First-principles data

[r2SCAN with spin–orbit coupling] HgS (mercuric sulfide) in P63/m (remark: The undoped crystal's own electrons and holes change the coefficient by 10 μV/K or more up to 10¹⁸ per cm³ at 300 K, up to 10¹⁹ at 600 K and up to 10²⁰ at 900 K, and the second set's often at heavier doping and lower temperature too. Those values, of which some even have their sign reversed, hang on the gap, and on giving electrons and holes the same relaxation time. r2SCAN usually makes a gap too narrow. HSE06 gives these bands a gap of 0.67 eV): undoped c-axis Seebeck coefficient at 300 K = -15 μV/K
[r2SCAN with spin–orbit coupling] Y3HfFe8 in R3m: orbital moment μL of Hf for spins parallel to the c axis = -0.063 Bohr magnetons, mL(Hf) with spins along the a direction = -0.065 Bohr magnetons
[r2SCAN+rVV10 with HSE06 band edges] 1L-SnS2/1L-Bi2Se3: conduction band step from Bi2Se3 to SnS2 = 0.592 eV
[r2SCAN with HSE06 band edges] ordered Sr0.2Ca0.8O in C2/m, Mn(Ca), Wyckoff 4i, x = 0.4, y = 0, z = 0.6, growth conditions giving the defect its lowest formation energy: ΔHf (EF = E_VBM + Eg/2) = 0.66 eV
[r2SCAN with spin–orbit coupling] TiMnB4 in P6/mmm: orbital moment μL of Mn for spins parallel to the c axis = 0.012 Bohr magnetons, mL(Mn) with spins along the a direction = 0.003 Bohr magnetons
[DFT-r2SCAN] Ba2IrGa6 in P-3m1: Ir-site Vzz = 3.07 ×10²¹ V/m², EFG asymmetry parameter η at the Ir site = 0.00
[r2SCAN+U] MgNi2O4 in C2/m: DOS effective mass md* of the conduction band = 1.2 m_0, effective density of states for electrons at T = 300 K = 3.3e+19 cm^-3, ΔE from CBM to opposite-spin CBM = 0.31 eV, mh = 2.1 m_0, mdh* = 1.4 m_0
[r2SCAN with spin–orbit coupling] Y4MgMn3O12 in P-1: magnetocrystalline anisotropy constant = 0.22 MJ/m³, magnetic anisotropy energy (MAE) = 0.10 meV per magnetic atom, μ₀H_a = 0.98 T, hardness parameter κ = 0.92, theoretical limit of the magnetic energy product (BH)_max = 66 kJ/m³
[DFT-r2SCAN] Na2Tl2OsO6 in C2/m, 189Os Mössbauer spectrum: Os quadrupole coupling constant = 6.16 mm/s, Os-site Vzz = 8.65 ×10²¹ V/m², EFG asymmetry parameter η at the Os site = 0.84
[r2SCAN+U] Ag3CoF7 in P1: computed minimum vertical gap between the valence and conduction bands = 0.32 eV
[r2SCAN with HSE06 band edges] NaBa4Sb3O12 in Im-3m, W(Sb), in the growth regime where the defect forms most readily (remark: further charges may be stable): ΔHf (EF = E_VBM + Eg/2) = -0.75 eV
[DFT-r2SCAN] Co2AuSi4 in R-3m: Au-site Vzz = -43.0 ×10²¹ V/m², EFG asymmetry parameter η at the Au site = 0.00, size of the Au NMR quadrupolar coupling CQ = 569 MHz, max. NQR freq. (Au) = 284 MHz
[HSE06 with spin–orbit coupling] TlScS2 in P63/mmc: intrinsic σ/τ along the a axis at 600 K = 2.4e-05 ×10¹⁸ per Ω m s, undoped electrical conductivity over relaxation time along the c axis at 600 K = 6.3e-05 ×10¹⁸ per Ω m s
[DFT-r2SCAN] Np2MnIr3 in R-3m: Ir-site Vzz = -23.1 ×10²¹ V/m², EFG asymmetry parameter η at the Ir site = 0.47
[DFT-r2SCAN] ordered Cd0.5Zn0.5O in P3m1: hole polaron effective mass = 3.0 m_0
[r2SCAN with HSE06 band edges] Na2Ta4O11 in R-3c, interstitial O, in the growth that favours it most (remark: further charges may be stable): formation energy at the VBM for charge state +3 = -0.83 eV, formation energy at the VBM for charge state +2 = -0.12 eV